| Formula | Space group | Case | Theory | Remark | Substitution energy [eV] |
|---|---|---|---|---|---|
| monoclinic silver aluminum ditelluride | Pm, no. 6 | point defect Pt_Ag (site 2 of 4), 1/8 substitution | PBEsol | - | -1.26 |
| B1 lanthanum monoselenide | - | point defect N_Se, 1/16 substitution | PET-OMat-S (machine-learned potential) | - | 1.74 |
| C15 ScAl2 | - | point defect Zr_Sc, 1/8 substitution | PET-OMat-S (machine-learned potential) | - | -0.09 |
| cubic trilithium bismuthide | Fm-3m, no. 225 | point defect Pb_Li (next to 4 Bi and 4 Li), 1/24 substitution | PBEsol | - | 2.13 |
| trigonal gallium monophosphide | P3m1, no. 156 | point defect Sn_Ga, (0001)-oriented, in-plane biaxial strain of +0.75%, 1 of 18 sites doped | PBEsol+D3(BJ) | doubtful: it includes the strain energy of another functional's geometry | 1.23 |
| double perovskite Ba2ScNbO6 | Fm-3m | Ti substituting for Sc, 1 in 4 | SCAN | doubtful: it includes the strain energy of another functional's geometry | 1.64 |
| tetragonal Al3In | I4/mmm, no. 139 | point defect Cd_Al (site 2 of 2), 1/24 substitution | PET-MAD-S 1.6 (machine-learned potential) | - | 0.14 |
| trigonal Mg2ZnO3 | P3m1, no. 156 | point defect Ga_Zn (site 1 of 2), 1/6 substitution | revPBE | doubtful: it includes the strain energy of another functional's geometry | 0.40 |